We ran PBE0-D3(BJ)//ωB97X-D3(BJ) on the gas-phase ion-pair formation e⁻ + Ir(C5Me5)(CO) → Ir(C5Me5)⁻ + CO⁺ + e⁻ (remark: not checked against measurements; a ground state's spin is unsure) and found that its 0 K thermochemical threshold energy is 16.24 eV.

When the reaction O-H* + GaMe3 → O-GaMe2* + CH4 (first ligand exchange) on hydroxyl-covered α-Al2O3(0001) surface bearing 15.3 bridging OH groups nm⁻² (1.37 nm² cell) is calculated with ωB97M-V//r2SCAN+rVV10 (remark: not checked against measurements), the E_ads before reaction (negative = bound) is -1.20 eV, the E(separated products) − E(separated reactants) is -1.10 eV, the energy change from the separated reactants to the separated products, at the energetically preferred site found is -1.49 eV, the reaction energy excluding product desorption (separated reactants to adsorbed products) is -1.30 eV and the desorption energy of the gaseous product is 0.21 eV.

We ran r2SCAN+rVV10 on a full inhibitor layer of 1,3-diisopropylimidazol-2-ylidene (bound by IiPr → C9H15N2* + ½ H2) on clean W(110) (1.48 nm² cell, 1.3 molecules per nm²) and found that its work function Φ is 2.97 eV.

We ran B2GP-PLYP-D3(BJ)//ωB97X-D3(BJ) on the gas-phase dissociative ionization e⁻ + RuCp(SiH3)(CO)2 → RuCp(SiH3)(CO)⁺ + CO + 2 e⁻ (remark: not checked against measurements) and found that its 0 K thermochemical threshold energy is 9.41 eV.

When the decomposition of surface-bound BH2F to surface-bound BH2 and fluorine adatom on Mo(321) is calculated with harmonic transition-state theory on r2SCAN+rVV10//rev-vdW-DF2 (remark: the same calculation in rev-vdW-DF2 missed its lab check on barriers), the log10 of the forward rate constant in s⁻¹ at 200 °C is 10.5, the log10 of the forward rate constant in s⁻¹ at 300 °C is 10.9, the log10 of the forward rate constant in s⁻¹ at 400 °C is 11.2, the log10 of the reverse rate constant in s⁻¹ at 300 °C, per site at unit coverages is -1.9 and the log10 of the reaction probability per gas-surface collision at 300 °C is 0.0.

When the gas-phase dissociation Mg(NH2)(NEt2) → Mg(NEt2) + NH2 is calculated with ωB97M-V//ωB97X-D3(BJ) (remark: not checked against measurements), the bond dissociation energy D_0 is 3.73 eV.

We ran DFT (r2SCAN) on an O atom (bonded to 2 Ga and 1 Zn; 3.81 Å from the defect) at an O vacancy (charge +2; the missing O was bonded to 1 Ga and 2 Zn; nearest metals Zn at 2.2 Å, Ga at 2.3 Å, Zn at 2.5 Å, Zn at 3.1 Å and Ga at 3.7 Å) in amorphous InGaZnO4 of low density (5.53 g/cm³) (remark: not checked against measurements; a learned potential made the glass; without the cell's charged background, about 0.2 eV higher per unit of positive charge; with the core hole its sign may differ) and found that its initial-state O 1s binding energy relative to the average for oxygen in the defect-free film is -0.18 eV and its change in the atom's initial-state O 1s binding energy on introducing the defect is 0.08 eV.

We ran HSE06 ΔSCF on r2SCAN geometries on a Zn atom (neighbours O at 1.91, 1.94, 2.01 and 2.06 Å; nearest metal Zn at 2.66 Å) in amorphous In-Zn oxide (In:Zn = 1:3) (defect-free, quenched sample 3) (remark: not checked against measurements; a learned potential made the glass) and found that its Zn 2p core-level shift (CLS) from the mean Zn binding energy in the pristine film is -0.42 eV.

We ran r2SCAN+rVV10 on the reaction Si-O + H2O → Si-OH + H-O of one molecule with one Si-O bond in silicon oxycarbide (amorphous, 9 at% C, 0 at% H, model formula Si42C10O64) (at one 1.61 Å bond picked as typical, with the attacked Si bonded to 4 O, and the leaving O to 2 Si at an angle of 129° to the bond, with the molecule beside it, before it reacts) (remark: the glass is a bond-switching model) and found that its net charge on the attacked Si by Bader partitioning is 3.27 e, its Bader charge q(O) of the leaving atom is -1.63 e, its atoms-in-molecules (AIM) net charge of the molecule's oxygen is -1.23 e and its Bader charge of the transferred hydrogen is 0.62 e.

When an In atom (with a share of the trapped electrons; neighbours O at 2.15, 2.23, 2.31, 2.48, 2.56 and 2.58 Å; nearest metal In at 2.87 Å; 3.04 Å from the defect) at interstitial H (charge -1; as a hydroxyl; nearest metals In at 2.7 Å, In at 2.7 Å, Ga at 2.9 Å, In at 3.0 Å and In at 3.0 Å) in amorphous In-Ga-O with In:Ga = 1:1 is calculated with DFT (r2SCAN) (remark: such values missed their lab check, which had only other elements; a learned potential made the glass; metals trap two of the electrons, and in HSE06 such forms are almost never as stable as charge +1), the C_Q(¹¹⁵In) is -319 MHz and the EFG asymmetry parameter η is 0.33.

We ran HSE06 (partly with r2SCAN force constants) + T-matrix and Boltzmann transport on the Zr_B defect in c-boron nitride (charge +1, no free-carrier scattering, 1e20 defects/cm³) (remark: the same calculation in r2SCAN missed its lab check on dopants that give free carriers; the defect's scattering is probably a little low; from a small supercell, whose images affect the defect strongly) and found that its mean phonon relaxation rate due to defect scattering at 3 THz is 9.1 ns⁻¹, its mean phonon relaxation rate due to defect scattering at 4 THz is 380 ns⁻¹, its mean phonon relaxation rate due to defect scattering at 6 THz is 100 ns⁻¹, its mean phonon relaxation rate due to defect scattering at 8 THz is 68 ns⁻¹, its mean phonon relaxation rate due to defect scattering at 12 THz is 110 ns⁻¹ and its mean phonon relaxation rate due to defect scattering at 16 THz is 130 ns⁻¹.

When gaseous V(tBu)4 is calculated with PBE0-D3(BJ), the dipole moment is 0.00 D, the E(HOMO) is -6.13 eV, the calculated ΔE_HOMO-LUMO is 4.21 eV, the ZPVE is 1269.2 kJ/mol, the S⦵(298 K) is 675 J/(mol K) and the harmonic frequency of the mode with the highest IR intensity is 2997 cm^-1.

When GaMe3 adsorbed on Si0.5Ge0.5(100)-(2×1), with one H on each dimer atom (coverage 0.82 per nm², intact) is calculated with ωB97M-V//r2SCAN+rVV10 (remark: not checked against measurements; one random arrangement of the alloy; at best metastable, as a reacted form is lower in r2SCAN+rVV10), the adsorption energy (negative if bound) is -0.54 eV.

We ran CCSD(T)//ωB97X-D3(BJ) on cleavage of the RuF–F bond in gas-phase RuF2 (remark: not checked against measurements) and found that its bond dissociation energy D_0 is 5.34 eV.

When the etch step (*O)2SiF2 + PF3(g) → (*O)SiF3 + *OPF2 (PF3 breaking the Si-O back bond; once the site has reacted with 1 HF) on amorphous SiO2 surface bearing 4.1 OH per square nanometer (at the Si that starts bonded to F at 1.57, F at 1.58, O at 1.60 and O at 1.61 Å, whose 1.61 Å bond breaks, 1.45 nm² cell) is calculated with r2SCAN+rVV10 (remark: one patch of a glass that a learned potential made; one site of one small amorphous model; the surface is metastable, as it has a lower form), the ΔZPE‡ (relative to the adsorbed state) is -0.01 eV, the ZPE correction to E_TS (referenced to the separated reactants) is 0.01 eV, the ZPE correction to the reactant adsorption energy is 0.02 eV and the zero-point vibrational energy (ZPVE) contribution to the reaction energy from isolated reactants to product is 0.02 eV.

When the reaction PtF6(g) + 3 SiH3CH3(g) → PtSi(s) + 2 SiF3CH3(g) + 9/2 H2(g) + CH3(g) is calculated with ωB97M(2) with measured sublimation enthalpies and rev-vdW-DF2's formation energy of the solid (remark: the same calculation in ωB97M-V missed its lab check), the reaction enthalpy at 298 K is -18.61 eV.

We ran hybrid DFT (HSE06) on oxygen-vacancy–nitrogen complex near the interface of an amorphous Al2O3 film on amorphous InGaZnO4 (1.4 Å into the amorphous Al2O3 from interface 2) (remark: one site in one model; a nearby site is lower; a lower state of another sort isn't counted; a lower structure may be missing; includes a wider rearrangement of the stack; not checked against measurements) and found that its reaction energy of passivation with N2 as the atomic reservoir, E_F at midgap of amorphous InGaZnO4 (negative if exothermic) is 3.35 eV and its passivation reaction energy with NH3 as source and 3/2 H2 as by-product, E_F at mid-gap of amorphous InGaZnO4 (negative if exothermic) is 4.47 eV.

When the reaction Ru(EtCp)(dmpd) → C14H19Ru* + H* (by C-H scission; Ru(EtCp)(dmpd) = (2,4-dimethylpentadienyl)(ethylcyclopentadienyl)ruthenium) at a full inhibitor layer of trimethoxy(propyl)silane (bound by Si(nPr)(OMe)3 → SiC6H15O3* + ½ H2; 1.9 per nm²), less one molecule per cell, on clean Ru(0001) (1.57 nm² cell, gas at 10 Pa) is calculated with transition-state theory on optB88-vdW//r2SCAN+rVV10 (remark: not checked against measurements; with estimated vibrations), the Arrhenius activation energy at 250 °C, relative to the adsorbed state is 0.24 eV, the log k (base 10, k in s⁻¹) for the surface reaction from the adsorbed state at 250 °C is 10.8, the log10(k_rev/s⁻¹) at 250 °C is 7.4 and the log10 of the reaction probability per impingement at T = 250 °C is 0.0.

We ran RPBE//r2SCAN+rVV10 on the removal of one surface atom as GaBr3(g) on reconstructed clean β-Ga2O3(010) surface after adsorption of 10.2 HBr molecules per nm² (1.37 nm² cell) (remark: not checked against measurements; a rebuilt layer, which a real surface needn't reach; an upper bound) and found that its energy required for removal at the least strongly held site found, any ligands being taken from the surface is -0.56 eV.

When the aqueous species Ru(C6H5N3)(OH)(H2O)4²⁺ (octahedral, doublet, ligand bound by 1 ring N, protonated at ring N; ligand, in any protonation state: benzotriazole) is calculated with B3LYP-D4/C-PCM with no outer waters, the highest harmonic frequency is 3797 cm^-1.

When Ru(acac)2(CO)2 adsorbed on Al-terminated RuAl(100) (acac: acetylacetonate) is calculated with r2SCAN+rVV10//rev-vdW-DF2 (remark: the same calculation in rev-vdW-DF2 missed its lab check on binding energies), the harmonic ΔG_ads at 200 °C, 10 Pa is -2.16 eV, the harmonic ΔG_ads at 300 °C, 10 Pa is -1.78 eV and the harmonic ΔG_ads at 400 °C, 10 Pa is -1.41 eV.

When the Zr_Hf-H_i associate in monoclinic hafnia in P2_1/c (charge -1, atom: Zr with 1 H at 1.98 Å and 7 O at 2.07 to 2.35 Å, part of the defect) is calculated with HSE06 ΔSCF on r2SCAN geometries (remark: such values missed their lab check, which had only other elements), the Zr 3d core-level binding energy shift relative to substitutional Zr on the Hf site in charge state 0 is -0.68 eV.

When α-PbO2-type TiO2 with 1 B and 1 Ta both substituting for Ti per 8 formula units (lowest arrangement found, stress-free) is calculated with r2SCAN+rVV10 (remark: this method missed its lab check; these methods wrongly put other TiO2 phases below rutile; the α-PbO2-type cell's phonons weren't tested), the relative phase energy E − E(rutile) is 1.3 meV per formula unit.

We ran PBE0-D3(BJ) on r2SCAN+rVV10 geometries on the reaction Si-CH3 + H2 → Si-H + CH4 of one molecule with one Si-CH3 bond in porous methylated silica glass (SiCOH) containing two CH3 groups per three Si (modeled by Si27C18O45H54) (at one 1.84 Å bond picked as typical, with the attacked Si bonded to 3 O and 1 C, and the leaving C to 3 H and 1 Si at angles of 111°, 111° and 112° to the bond) (remark: the same calculation in r2SCAN+rVV10 missed its lab check on reaction energies; the glass is a bond-switching model) and found that its E_products − E_reactants (free molecule and empty glass as reactants, byproduct removed to the gas phase) is -0.04 eV.

When the gas-phase dissociative electron attachment e⁻ + AlMe(NHMe) → AlMe + NHMe⁻ is calculated with B2GP-PLYP-D3(BJ)//ωB97X-D3(BJ) (remark: not checked against measurements), the 0 K thermochemical threshold energy is 2.34 eV.

We ran rev-vdW-DF2 on an antiparallel bilayer of MoS2 midway between AbA BaB and AbA CbC stacking (sites lettered from the bottom, anions in capitals) (remark: not checked against measurements; sensitive to the choice of valence shells) and found that its total energy relative to the AbA BaB configuration is 21.21 meV per unit cell and its interlayer distance between facing atomic planes is 3.165 angstrom.

When the P_Ge-F_i associate in alpha-germanium (at the measured lattice, charge 0, C3v symmetry) is calculated with DFT (r2SCAN) (remark: the cell may be too small), the smallest bond length r(F–Ge) at the defect centre (64-site cell, one-point Brillouin-zone sampling) is 2.050 angstrom, the mean bond length d_P–Ge from the defect P to its 3 nearest Ge atoms (64-atom host supercell, 1×1×1 k-mesh) is 2.408 angstrom and the total spin magnetic moment is 0 μ_B.

When dimethylbis(methylcyclopentadienyl)hafnium adsorbed on AlN(0001), with NH2 on three in four of the top Al atoms and NH3 on the rest (1.00 nm² cell, gas at 10 Pa) is calculated with transition-state theory on r2SCAN+rVV10 (remark: not checked against measurements; the polar slab has an unscreened field), the log₁₀ of the equilibrium fractional surface coverage of the undissociated molecule at 250 °C, reactions excluded is -7.3.

When the Ag_Zr defect in polar orthorhombic zirconium dioxide is calculated with DD-RSH-CAM, the photoluminescence linewidth at 300 K for recombination of a conduction-band electron with the defect in charge state -2 is 0.71 eV.

We ran PBE0-D3(BJ)//ωB97X-D3(BJ) on gaseous AuS (name: gold monosulfide) (remark: not checked against measurements) and found that its first vertical ionization energy is 8.92 eV, its adiabatic ionization energy is 8.91 eV, its vertical electron affinity (VEA) is 2.28 eV, its adiabatic EA is 2.28 eV and its E(neutral) − E(anion) at the anion's equilibrium geometry is 2.28 eV.

When an O atom (bonded to 3 Si at 1.75 to 1.83 Å; 4.5 Å from the defect's centre; 3.3 Å into the amorphous SiO2 from the interface at the Si face (0001) of 4H-SiC) at an O vacancy (charge +2; 5.4 Å into the amorphous SiO2 from the interface at the Si face (0001) of 4H-SiC) in a stack of 4H-SiC substrate with its polar faces covered by nitrided SiO2 is calculated with PBEsol ΔSCF on HSE06 geometries (remark: atoms' shifts narrowly missed their lab check; one small model of the interface; atoms move off their sites), the O 1s binding energy shift with respect to the same atom without the defect is 2.76 eV, the initial-state component of the O 1s CLS vs. the same atom in the defect-free cell is 3.21 eV and the O 1s chemical shift due to final-state effects, relative to the same atom in the defect-free system is -0.45 eV.

When an O atom (neighbours Zn at 2.09 Å (which has 4 O), In at 2.12 Å (5 O), Zn at 2.12 Å (4 O), In at 2.14 Å (6 O); 2.45 Å from the defect) at an O vacancy holding one H (charge +1; as H on metal; the missing O was bonded to 1 In and 2 Zn; nearest metals Zn at 1.9 Å, In at 2.0 Å, Zn at 2.0 Å, In at 3.2 Å and Zn at 3.3 Å) in amorphous In-Zn oxide (In:Zn = 1:2) is calculated with HSE06 ΔSCF on r2SCAN geometries (remark: not checked against measurements; a learned potential made the glass; without the cell's charged background, about 0.2 eV higher per unit of positive charge), the O 1s core-level shift (CLS) from the mean O binding energy in the pristine film is 0.25 eV.